formula  space group  case  functional  remark  result
a-GaZnO (Ga:Zn = 1:5)  -  Ga atom (neighbours O at 1.82, 1.84, 1.87 and 1.90 Å; nearest metal Zn at 2.77 Å; 4.67 Å from the defect) at an O vacancy holding one H (charge 0; as H on metal; the missing O was bonded to 1 Ga and 2 Zn; nearest metals Zn at 1.6 Å, Ga at 1.9 Å, Zn at 1.9 Å, Zn at 3.1 Å and Zn at 3.5 Å)  LAK on r2SCAN geometries  not checked against measurements; a learned potential made the glass; it may ionize in a larger cell; the isotropic part lacks core polarization; this form is never the stable one in HSE06  isotropic hyperfine coupling a_iso of gallium-69 78.0 MHz; ⁶⁹Ga principal hyperfine coupling (smallest in magnitude) 75.1 MHz; ⁶⁹Ga hyperfine tensor eigenvalue of second-largest magnitude 75.3 MHz; principal ⁶⁹Ga hyperfine coupling constant of largest magnitude 83.5 MHz
monoclinic zirconia  No. 14  vanadium on the zirconium site, charge -2, spin 3/2, about C1 symmetry, nucleus: O with 2 Zr at 2.00 to 2.03 Å and 1 V at 2.09 Å, 2.09 Å from the atom with the most spin  r2SCAN on HSE06 geometries  -  C_Q(¹⁷O) -0.46 MHz; Voronoi spin population of the atom 0.033 electrons
interstitial O near the interface of amorphous HfO2 on amorphous In2O3  -  2.3 Å into the amorphous In2O3 from interface 2, bonded to 1 In + 1 O at charge +2, bonded to 3 In at charge -2  r2SCAN  one site in one model; shallow levels aren't counted  thermodynamically stable charge state with E_F at the valence band maximum of amorphous In2O3 1 e; defect charge state with the Fermi level at the conduction band edge of amorphous In2O3 0.00 e
Zn-doped layered hexagonal BeO (33.3% of cation sites, layers held flat)  -  no applied stress, one SQS realization with cell contents Be32Zn16O48  LDA  not checked against measurements  relative energy with respect to the wurtzite phase 280.7 meV per formula unit
bare Rh(111)  -  band of the symmetric Rh-O stretch of O bonded to three Rh (2 modes per cell) at the reacting site after the step O2 → O* + O* (O2 dissociates at its O-O bond), 1.0 nm² cell  r2SCAN+rVV10  such values missed their lab check in r2SCAN+rVV10; the product may have lower forms  intensity-weighted harmonic frequency ΣI_iω_i/ΣI_i 539 cm^-1
GaSb  F-43m  Fe on Ga's site at the Ga core of the 30° Shockley partial, Burgers vector 1/6⟨112⟩, line along ⟨110⟩, glide plane (111), core structure: glide set, with its core atoms paired along the line, one defect per 17.3 Å of line  r2SCAN  this method missed its lab check in Si; includes the potential of a charged line, which depends on the cell  binding energy to the dislocation (positive = attractive) at a Fermi level 0.09 eV above the VBM 0.15 eV; binding energy to the dislocation (positive = attractive) at a Fermi level 0.36 eV above the VBM 0.14 eV
Zn_Hf defect near the interface between amorphous HfO2 and the amorphous InGaZn4O7 beneath it  -  distance to interface 1 = 2.5 Å, in a-HfO2, O coordination number 7  r2SCAN  one site in one model; the same calculation in HSE06 missed its lab check  effective correlation energy U_eff at charge state 0 0.43 eV; effective correlation energy U_eff at charge state -1 -0.13 eV
rutile-type TiO2 with 1 Lu and 1 Ta substituted on the Ti sublattice per 16-formula-unit cell  -  lowest-energy configuration found, relaxed to zero stress, space group Cm, parent rutile axes with a ≤ b  LDA  the same calculation in r2SCAN+rVV10 missed its lab check; the rutile cell can't hold a distortion that may lower it; functionals disagree on how polar it is; the cell is polar, so this may be a frozen ferroelectric's response; undoped rutile TiO2 comes out much too soft  soft-mode wavenumber along a 42 cm^-1; soft-mode frequency along the b axis 42 cm^-1; soft-mode wavenumber along c 39 cm^-1; a-axis soft-mode contribution normalized to the a-axis ionic dielectric constant 0.24; relative weight of the soft mode in the phonon part of the permittivity (E ∥ b) 0.24; soft-mode share of the c-axis lattice permittivity 0.84
third saddle point along the aqueous-phase hydrolysis of the Si-N bond of the Si(NH2)2(OH)-NHSiH3 cluster (silicon nitride model)  -  1 further explicit water, in pure water, associative path; at this point: H transfer  ωB97M-V/SMD//B3LYP-D4  -  Wiberg index of the scissile Si–N bond to the leaving group 0.41; partial charge on the central Si from IAO population analysis 1.77 e; leaving-nitrogen IAO charge -0.95 e
the reaction Al(N(CH3)2)3* → Al(N(CH3)2)2* + N(CH3)2* on Al/Ni-terminated NiAl(110) precovered with 2.4 dmap per nm²  -  1.64 nm² cell, dmap: 1-dimethylamino-2-propoxide  rev-vdW-DF2  this method missed its lab check on clean surfaces' barriers; the layer has a lower arrangement that the search missed; the surface itself rearranges; the layer rearranges into a higher form than its reference, and a lower one may exist; any barrier to entering the layer is left out  energy of the activated complex relative to the reactant in the gas phase -0.02 eV
wurtzite zinc oxide  No. 186  sulfur on the oxygen site paired with sodium on the zinc site (SO–NaZn), defect charge 0, electron spin 1/2, point symmetry close to C_3v  HSE06  this charge is never the stable one  total net spin on sodium atoms 0.03 electrons; total net spin on oxygen atoms 0.29 electrons; total net spin on sulfur atoms 0.65 electrons; total net spin on zinc atoms 0.03 electrons
titanium interstitial in amorphous Al3O3N  -  q = +1, E_F = E_g/2 above the VBM, average of the lowest-energy sites of all cells  HSE06 on r2SCAN geometries  not checked against measurements; a learned potential made the glass  E_sol (ref. free Ti atom) -3.88 eV
alpha-Al2O3  R-3c  interstitial W, net spin 2 μB at charge +2 and 1 μB at charge +1  HSE06  such values missed their lab check  PL FWHM (0 K, electron capture, initial charge +2) 0.73 eV; full width at half maximum of the emission band at 0 K for hole capture at charge +1 0.73 eV
reaction Al(iPr-amd)(C2H5)* → Al(iPr-amd)* + C2H5* on Al/Cu-terminated η2-CuAl(001) (axes b < c < a)  -  iPr-amd: N,N'-diisopropylacetamidinate  harmonic transition-state theory on rev-vdW-DF2  this method missed its lab check on barriers  decadic logarithm of the forward rate coefficient in s⁻¹ at 200 °C 4.5; decadic logarithm of the forward rate coefficient in s⁻¹ at 300 °C 6.6; decadic logarithm of the forward rate coefficient in s⁻¹ at 400 °C 8.0; lg(k_rev/s⁻¹) at 300 °C, site-normalised, unit coverages 9.4
(101)-oriented alpha-cristobalite SiO2 with 4.9 Q3 Si-OH surface sites per nm²  -  band of the Si-O stretch of OH bonded to Si (mixed with the bend of OH bonded to Si; motion of the slab's own bonds; the lower in wavenumber of 2 such; 2 modes per cell) at the reacting site before the step O-MoCl4* + BEt3 → O-MoEtCl3* + BEt2Cl (earlier: MoCl5 binds at O-H and loses Cl as HCl), 1.6 nm² per periodic cell  rev-vdW-DF2  such values missed their lab check in r2SCAN+rVV10  intensity-weighted harmonic frequency ΣI_iω_i/ΣI_i 886 cm^-1
ordered Hf0.5Zr0.5O2  No. 7  nitrogen on the oxygen site paired with nitrogen on the oxygen site (NO–NO), polar orthorhombic phase, Hf and Zr in alternate (001) planes, charge +3, spin 1/2, on the O site with 2 Hf and 1 Zr at a mean 2.11 Å and the O site with 2 Hf and 2 Zr at a mean 2.19 Å, about C1 symmetry, nucleus: O with 1 Hf at 2.01 Å and 2 Zr at 2.05 to 2.13 Å, 2.89 Å from the atom with the most spin  HSE06  -  smallest-magnitude principal value of the ¹⁷O hyperfine tensor -3.82 MHz; ¹⁷O HFC principal value A_ii (second largest in magnitude) -3.97 MHz; oxygen-17 hyperfine interaction tensor eigenvalue farthest from zero -11.3 MHz; core spin-polarisation contribution to A_iso(¹⁷O) 1.77 MHz
clean amorphous HfO2 after replacing O with 2 Br at 0.8 nm⁻²  -  recoil ejection of Br from the surface, Br sitting 0.40 Å below the top atom, 2-fold coordinated to substrate Hf, kicked straight out along the normal, lateral cell area 1.19 nm², 0 K  PBEsol on r2SCAN geometries  not checked against measurements; a learned potential made the glass  vertical dissociation energy for removing a neutral bromine atom at fixed geometry 5.31 eV
amorphous InGaZnO_x (In/Ga/Zn molar ratio 1/3/6)  -  Ga atom (bonded to 4 O at 1.82 to 1.88 Å), pristine structure from quench run 5  r2SCAN  such values missed their lab check; a learned potential made the glass  C_Q (e²qQ/h) of ⁷¹Ga -12.2 MHz; η_Q 0.65
OH⁻-mediated Si–N bond breaking in the Si(NH2)2(OH)-NHSiH3 cluster model of silicon nitride in water  -  explicit solvation by 4 further H2O, 1 mol dm⁻³ etchant, by an associative mechanism  ωB97M-V/SMD//B3LYP-D4  this method missed its lab check; in ωB97M-V/SMD it lies below a neighboring minimum, so is no barrier from that side  ΔG‡ for H transfer via TS3 measured from the separated reactants at 25 °C 46.6 kJ mol⁻¹; free energy of the H-transfer transition state TS4 relative to the isolated reactants at 25 °C 41.5 kJ mol⁻¹; G(TS5) − G(separated reactants) for H transfer at 25 °C 26.7 kJ mol⁻¹
reaction Ru(MeCp)2* → Ru(cyclo[C(CH2)CHCHCHCH])(MeCp)* + H* on Ru(0001) precovered with 10.1 H per nm²  -  slab cell with a surface area of 1.59 nm²  harmonic transition-state theory on RPBE//rev-vdW-DF2  the search may have missed a lower arrangement of the layer; any barrier to entering the layer is left out; may be too fast, as any rise to the separated fragments isn't counted  log10(reaction probability per collision from the gas) at 300 °C, site blocking by the layer ignored -16.8
(2×1) phase of Cl-covered Ge(001)  -  reaction AsH3(g) + Cl* → AsH2* + HCl(g) (exchange with a surface group; the two bonds swap partners) at a surface Sn atom next to Ge, in-plane supercell area 2.56 nm²  ωB97M-V//r2SCAN+rVV10 with a CCSD(T) cluster correction  not checked against measurements  adsorption energy before reaction (negative if bound) -0.24 eV; energy of reaction between isolated reactants and isolated products -0.19 eV; product-complex energy relative to the separated reactants (products adsorbed, not yet desorbed) -0.28 eV; energy needed to release the adsorbed product into the gas phase 0.10 eV
a Ga vacancy near the interface of SiO2 on the polar faces of GaN  -  3.3 Å into the GaN from interface 1, the Ga face, (0001), of GaN against SiO2  TASK  one site in one model; the defect moves or rebonds away from this site; the same calculation in HSE06 missed its lab check  thermodynamic charge-state transition energy (+3/+2) from the valence band top of GaN 0.80 eV; thermodynamic charge-state transition energy (+3/0) from the valence band top of GaN 0.27 eV; thermodynamic charge-state transition energy (+2/0) from the valence band top of GaN 0.00 eV
HfO2:(Al,Nb) in the polar Pca2₁ phase, on 6.25% and 6.25% of cation sites respectively  -  ε = -2% (biaxial), (001) film, Hf28Al2Nb2O64 SQS supercell, uniform P reversal along the tetragonal-mediated path  LDA  the same calculation in r2SCAN+rVV10 missed its lab check; the tetragonal structure is distorted; real films switch at far lower fields  intrinsic E_c from the steepest slope of the path (forward) 16.0 MV/cm; intrinsic E_c from the steepest slope of the path (backward) 21.8 MV/cm
an O vacancy with added F near the interface of amorphous La2O3 on amorphous SiO2  -  3.1 Å into the amorphous La2O3 from interface 1  HSE06  one site in one model; the glass itself may hold the carrier; a lower electronic state wasn't relaxed; this method missed its lab check  thermodynamic charge-state transition energy (0/-1) measured from the valence band top of amorphous La2O3 4.42 eV
diamond cubic silicon  -  substitutional platinum atom paired with a substitutional bismuth atom (PtSi–BiSi), charge 0, spin 1/2, about Cs symmetry, nucleus: Pt with 3 Si at 2.31 to 2.33 Å and 1 Bi at 2.65 Å, part of the defect and with the most spin  PBEsol on HSE06 geometries  the ground state is unsure  Voronoi spin population of the atom 0.170 electrons
N diffusion along the Σ11 (113)[1-10] symmetric tilt grain boundary in fcc Au  -  -  RPBE  the same calculation in r2SCAN missed its lab check  N interstitial migration barrier along [1-10] 0.54 eV; N interstitial migration barrier along [33-2] 0.65 eV
Cd-doped layered hexagonal ZnO (25% of cation sites, layers held flat)  -  epitaxially strained to the (0001) plane of the wurtzite phase at 0% biaxial strain, single Zn36Cd12O48 SQS  LDA  not checked against measurements  energy difference from the wurtzite film, E − E_film(wurtzite) 242.0 meV per formula unit
β-phase Si3N4(0001) with 6.0 Si-H and 6.0 NH per square nanometre  -  etch step (*N)2(*NH)SiH + HF(g) + H2O(g) → (*N)2SiHF···*NH2 + H2O(g) (HF adding across the Si-N back bond (to *NH), with H2O as the proton's relay), A_cell = 1.50 nm²  HSE06-D3(BJ)//r2SCAN+rVV10  not checked against measurements  energy change on co-adsorbing the two unreacted molecules (negative means bound) -0.96 eV; E(separated products) − E(separated reactants) 0.08 eV; adsorbed product complex energy with respect to the isolated reactants -0.26 eV; energy required to desorb the volatile reaction product 0.35 eV
SiH3Cl* → SiH2Cl* + H* over Si-terminated tetragonal MoSi2(112) in the presence of 2.4 (CH3)3CN per nm²  -  slab cell with a surface area of 1.65 nm²  optB88-vdW//rev-vdW-DF2  the same calculation in rev-vdW-DF2 missed its lab check on clean surfaces' barriers  E_a from the adsorbed reactant 0.65 eV; activation barrier for the back reaction starting from separately adsorbed products 1.45 eV; energy of the activated complex relative to the reactant in the gas phase 0.20 eV
tetragonal ordered Ga0.5Al0.5Sb  No. 115  interstitial arsenic (As_i), ordered structure, atoms exchanged with the bulk elements  r2SCAN+rVV10 with HSE06 band edges  a lower state may be missing; not checked against measurements  energy of defect formation with the Fermi level at the gap centre 2.44 eV; most stable charge state with the Fermi level at midgap 0.00 e
a-InGaO (In:Ga = 3:1)  -  In atom (bonded to 7 O; to 6 O without the defect; 2.70 Å from the defect) at interstitial H (charge +1; as a hydroxyl; nearest metals In at 2.7 Å, In at 2.7 Å, In at 2.8 Å, In at 2.9 Å and In at 3.0 Å)  r2SCAN  such values missed their lab check, which had only other elements; a learned potential made the glass; includes a lasting rearrangement of the glass; the sign means little, as η is near 1  ¹¹⁵In nuclear quadrupole coupling constant (C_Q) 215 MHz; η_Q 0.99
AlP (F-43m) with 6.25% of the P atoms replaced by Si (1.5×10²¹ cm⁻³)  -  neutral dopants arranged periodically, fixed undoped r2SCAN cell, without spin-orbit interaction  r2SCAN  not checked against measurements; its carriers are neither clearly free nor bound  band velocity ratio to the undoped crystal, valence band, unfolded from the dopant superlattice, at the one-hole-per-dopant level 1; fraction of spectral weight preserved in the unfolded valence band at the energy that one hole per impurity atom would reach 52 %; fraction of valence-band states on Si at the Fermi energy set by one hole per dopant 19 %; pristine-crystal projected weight of the VB on the substituted atom at the level one hole per dopant would reach 5.2 %